First-principles data

We ran DFT (LDA) on orthorhombic K$_{2}$Se$_{3}$ in Cmc2$_{1}$ (biaxially strained by -3% in the (010) plane) and found that its orientationally averaged effective hole mass (harmonic average) is 0.486 m₀, its strain energy per atom is 8.767 meV/atom and its average in-plane normal stress (+ tensile, − compressive) is -1.784 GPa.
We ran DFT-PBEsol on CsInO2 in P63/mmc and found that its ΔE$_{f}$ is -1.5 eV/atom.
When monoclinic Br$_{6}$Cs$_{5}$Rb in P2/m (ε_[100] = -0.8%, uniaxial) is calculated with DFT-PBE, the strain energy per atom is 0.166 meV/atom and the σ (uniaxial, tension positive) is -0.138 GPa.
When rhombohedral MgO$_{3}$Ti in R$\bar{3}$ (using the MnTiO$_{3}$ cell parameters) is calculated with LAK, the calculated smallest valence-to-conduction band gap at the same k-point is 3.903 eV. Experimentally, unstrained MgO3Ti (R-3) has a band gap of 3.7 eV (298 K).
When trigonal C$_{2}$SiTi in P3m1 (biaxially strained by +1.5% in the (0001) plane) is calculated with DFT-HSE06, the calculated band gap is 1.8 eV.
When a sheet of CdBr2 is calculated with SevenNet-0 (machine-learned potential), the in-plane ⟨Y$_{2D}$⟩ is 18.07 N/m.
When Sn5Ge3O8 in Cm (at 1.5 GPa) is calculated with rev-vdW-DF2, the electron effective mass is 0.36 m₀.
We ran r2SCAN+SOC on monoclinic C$_{3}$Ta$_{2}$Zr in P2$_{1}$/m (remark: doubtful: it includes the strain energy of another functional's geometry) and found that its ΔE$_{f}$ is -0.9 eV/atom.
When rock-salt GaN in Fm-3m is calculated with PET-OMAD-S (machine-learned potential), the θ$_{D}$^el is 715.1 K. Experiment gives GaN (P63mc) a Debye temperature of 600 K (298 K).
We ran DFT-PBEsol on WNb in Pm-3m (remark: without LO-TO splitting) and found that its ω$_{max}$(Γ) is 237 cm-1.
We ran PET-OMat-S (machine-learned potential) on hexagonal BaIr$_{6}$Si$_{4}$Ta in P6/mmm and found that its lowest zone-center optical phonon frequency (negative if imaginary) is -98.32 cm-1.
We ran DFT-PBE on trigonal CoO$_{2}$Zn in P3m1 (P3m1 configuration, 50% heteroatomic pairs) and found that its calculated band gap is 0.0 eV.
When cubic Hf$_{2}$Ni in Fm$\bar{3}$m is calculated with MACE-MPA-0 (machine-learned potential), the lowest zone-center optical phonon frequency (negative if imaginary) is 81.05 cm-1.
We ran SevenNet-0 (machine-learned potential) on GeSi5 in I-4m2 (-1.5% biaxial strain in the (001) plane) (remark: without LO-TO splitting) and found that its ω$_{max}$(Γ) is 405 cm-1.
We ran PBE+D3(BJ) on rhombohedral CaCl$_{2}$ in R$\bar{3}$m (remark: without LO-TO splitting) and found that its ω$_{max}$(Γ) is 230 cm-1.
When tetragonal MgO$_{2}$Sn in P4mm is calculated with MS2, the calculated smallest valence-to-conduction band gap at the same k-point is 1.630 eV.